{"formula": "Sc2TaCo3", "sg": "No. 65", "xc": "DFT (r2SCAN)", "density ρ [g cm⁻³]": 8.18, "formation energy with respect to competing phases [meV per atom]": -10, "crystal binding energy relative to isolated atoms [eV atom⁻¹]": 5.33, "electronic DOS g(EF) [per eV per atom]": 0.33}
{"formula": "CaDyTiTaO4N2", "sg": "No. 7", "xc": "DFT (r2SCAN)", "density ρ [g cm⁻³]": 7.35, "formation energy with respect to competing phases [meV per atom]": 45}
{"formula": "Co2Pt", "sg": "I4/mmm", "xc": "DFT (r2SCAN)", "density ρ [g cm⁻³]": 13.66, "crystal binding energy relative to isolated atoms [eV atom⁻¹]": 5.09, "electronic DOS g(EF) [per eV per atom]": 0.91}
{"formula": "Ba6IrPtBi", "sg": "P312", "xc": "r²SCAN+rVV10", "density ρ [g cm⁻³]": 5.26, "formation energy with respect to competing phases [meV per atom]": 148, "crystal binding energy relative to isolated atoms [eV atom⁻¹]": 3.80, "electronic DOS g(EF) [per eV per atom]": 0.81}
{"formula": "Cs3NaW2O6S2", "sg": "No. 164", "xc": "DFT (r2SCAN)", "density ρ [g cm⁻³]": 4.70, "crystal binding energy relative to isolated atoms [eV atom⁻¹]": 5.05}
{"formula": "VCr2C2", "sg": "No. 63", "xc": "DFT (r2SCAN)", "density ρ [g cm⁻³]": 6.18, "formation energy with respect to competing phases [meV per atom]": 79, "electronic DOS g(EF) [per eV per atom]": 0.60}
{"formula": "Cd6InSb4I3", "sg": "No. 146", "xc": "DFT (r2SCAN)", "density ρ [g cm⁻³]": 5.25, "formation energy with respect to competing phases [meV per atom]": 12, "crystal binding energy relative to isolated atoms [eV atom⁻¹]": 1.95}
{"formula": "Cu2Zn3Se5", "sg": "No. 160", "xc": "DFT (r2SCAN)", "density ρ [g cm⁻³]": 5.51, "formation energy with respect to competing phases [meV per atom]": 27, "crystal binding energy relative to isolated atoms [eV atom⁻¹]": 3.05, "electronic DOS g(EF) [per eV per atom]": 0.38}
{"formula": "Zr3Co3CuSnBi2", "sg": "No. 156", "xc": "r²SCAN+rVV10", "density ρ [g cm⁻³]": 9.74, "crystal binding energy relative to isolated atoms [eV atom⁻¹]": 4.91}
{"formula": "NaMnTe2", "sg": "No. 166", "measured": "NaMnTe2 (P3m1): density 4.068 g/cm³ (single crystal, X-ray density, single-crystal X-ray diffraction)", "xc": "DFT (r2SCAN)", "density ρ [g cm⁻³]": 5.10, "formation energy with respect to competing phases [meV per atom]": 37, "crystal binding energy relative to isolated atoms [eV atom⁻¹]": 2.93, "electronic DOS g(EF) [per eV per atom]": 0.41}
{"formula": "Re2AgB3", "sg": "No. 164", "xc": "r²SCAN+rVV10", "density ρ [g cm⁻³]": 13.06, "formation energy with respect to competing phases [meV per atom]": 134, "crystal binding energy relative to isolated atoms [eV atom⁻¹]": 6.56, "electronic DOS g(EF) [per eV per atom]": 0.44}
{"formula": "KB18N18(N3)", "sg": "No. 6", "xc": "r²SCAN+rVV10", "density ρ [g cm⁻³]": 2.14, "formation energy with respect to competing phases [meV per atom]": 21, "crystal binding energy relative to isolated atoms [eV atom⁻¹]": 6.65}
{"formula": "BiAsO3", "sg": "P21/c", "xc": "r²SCAN+D4", "density ρ [g cm⁻³]": 7.29, "formation energy with respect to competing phases [meV per atom]": -45}
{"formula": "Fe3Al", "sg": "No. 139", "measured": "Fe3Al (DO3, Fm-3m): density 6720 kg/m³ (nominal Fe3Al, alloy listed with about 2.5 wt% Cr and 1 wt% Nb)", "xc": "DFT (r2SCAN)", "density ρ [g cm⁻³]": 6.66, "formation energy with respect to competing phases [meV per atom]": 30, "crystal binding energy relative to isolated atoms [eV atom⁻¹]": 4.55, "electronic DOS g(EF) [per eV per atom]": 0.53}
{"formula": "ErCu3FeTi3O12", "sg": "R-3", "xc": "r²SCAN+U", "density ρ [g cm⁻³]": 6.15, "formation energy with respect to competing phases [meV per atom]": 25}
{"formula": "CaMnNCl", "sg": "No. 59", "xc": "DFT (r2SCAN)", "density ρ [g cm⁻³]": 3.52, "formation energy with respect to competing phases [meV per atom]": 15, "crystal binding energy relative to isolated atoms [eV atom⁻¹]": 4.37}
{"formula": "HfGeCl6", "sg": "No. 148", "xc": "r²SCAN+rVV10", "density ρ [g cm⁻³]": 3.88, "formation energy with respect to competing phases [meV per atom]": 33, "crystal binding energy relative to isolated atoms [eV atom⁻¹]": 4.00}
{"formula": "MoRe3O8", "sg": "P2", "xc": "DFT-PBEsol", "density ρ [g cm⁻³]": 10.43, "formation energy with respect to competing phases [meV per atom]": -8, "electronic DOS g(EF) [per eV per atom]": 0.31}
{"formula": "LiZr3Co3SnBi2", "sg": "P3m1", "xc": "r²SCAN+rVV10", "density ρ [g cm⁻³]": 9.28, "crystal binding energy relative to isolated atoms [eV atom⁻¹]": 4.75}
{"formula": "Sc6Sb2TeI6", "sg": "No. 164", "xc": "DFT (r2SCAN)", "density ρ [g cm⁻³]": 4.90, "formation energy with respect to competing phases [meV per atom]": 4, "crystal binding energy relative to isolated atoms [eV atom⁻¹]": 3.90, "electronic DOS g(EF) [per eV per atom]": 0.45}
{"formula": "orthorhombic Bi2WO6", "sg": "No. 29", "measured": "density 9.5 g/cm³", "xc": "DFT (r2SCAN)", "density ρ [g cm⁻³]": 9.28, "formation energy with respect to competing phases [meV per atom]": -44, "crystal binding energy relative to isolated atoms [eV atom⁻¹]": 5.13}
{"formula": "Co3BeSi4", "sg": "C2/m", "xc": "DFT (r2SCAN)", "density ρ [g cm⁻³]": 5.38, "formation energy with respect to competing phases [meV per atom]": 46, "crystal binding energy relative to isolated atoms [eV atom⁻¹]": 4.95, "electronic DOS g(EF) [per eV per atom]": 0.44}
{"formula": "Rb3Ca2W2O8(AsO4)", "sg": "No. 15", "xc": "DFT (r2SCAN)", "density ρ [g cm⁻³]": 4.58, "formation energy with respect to competing phases [meV per atom]": 13, "crystal binding energy relative to isolated atoms [eV atom⁻¹]": 5.44}
{"formula": "chalcopyrite CuBTe2", "xc": "DFT (r2SCAN)", "density ρ [g cm⁻³]": 6.26, "formation energy with respect to competing phases [meV per atom]": 153}
{"formula": "Sc2TaAs2N", "sg": "No. 194", "xc": "r²SCAN+rVV10", "density ρ [g cm⁻³]": 7.50, "crystal binding energy relative to isolated atoms [eV atom⁻¹]": 5.89, "electronic DOS g(EF) [per eV per atom]": 0.32}
{"formula": "AlSiCN", "sg": "No. 156", "xc": "DFT (r2SCAN)", "density ρ [g cm⁻³]": 3.24, "formation energy with respect to competing phases [meV per atom]": 38, "crystal binding energy relative to isolated atoms [eV atom⁻¹]": 6.09}
{"formula": "Nb2CuAl5", "sg": "No. 123", "xc": "DFT (r2SCAN)", "density ρ [g cm⁻³]": 5.12, "formation energy with respect to competing phases [meV per atom]": 157, "crystal binding energy relative to isolated atoms [eV atom⁻¹]": 4.64, "electronic DOS g(EF) [per eV per atom]": 0.60}
{"formula": "CsSrInS3", "sg": "Cmcm", "xc": "vdW-DF3-opt2", "density ρ [g cm⁻³]": 3.80, "formation energy with respect to competing phases [meV per atom]": 65}
{"formula": "Bi2Te", "sg": "P-3m1", "xc": "r²SCAN+rVV10", "density ρ [g cm⁻³]": 9.05, "formation energy with respect to competing phases [meV per atom]": 148, "crystal binding energy relative to isolated atoms [eV atom⁻¹]": 2.54, "electronic DOS g(EF) [per eV per atom]": 0.61}
{"formula": "ReOs3B4", "sg": "No. 187", "xc": "DFT (r2SCAN)", "density ρ [g cm⁻³]": 16.02, "formation energy with respect to competing phases [meV per atom]": 19, "crystal binding energy relative to isolated atoms [eV atom⁻¹]": 7.31, "electronic DOS g(EF) [per eV per atom]": 0.26}
{"formula": "K3O", "sg": "No. 167", "xc": "DFT (r2SCAN)", "density ρ [g cm⁻³]": 1.15, "formation energy with respect to competing phases [meV per atom]": 27, "crystal binding energy relative to isolated atoms [eV atom⁻¹]": 2.20, "electronic DOS g(EF) [per eV per atom]": 0.38}
{"formula": "La6MgIn", "sg": "No. 225", "xc": "DFT (r2SCAN)", "density ρ [g cm⁻³]": 6.08, "formation energy with respect to competing phases [meV per atom]": 28, "crystal binding energy relative to isolated atoms [eV atom⁻¹]": 3.67, "electronic DOS g(EF) [per eV per atom]": 1.23}